Mn (I-43m): calculated and measured properties

Thermal expansion at 300 K: calculated: r²SCAN 17.9 10⁻⁶/K | experiment: 21.6 10⁻⁶/K (293 K); 22 10⁻⁶/K (α)
Bulk modulus: calculated: r²SCAN 65 GPa | experiment: 125 GPa (cubic, 293 K, adiabatic); 123.56 GPa (298 K); 118 GPa (293 K); 119 GPa (298 K)
Cohesive energy: calculated: r²SCAN 3.11 eV/atom | experiment: 285 kJ/mol, or 2.95 eV per atom (sublimation enthalpy); 283.3 kJ/mol, or 2.936 eV per atom (bulk heat of sublimation); 2.98 eV per atom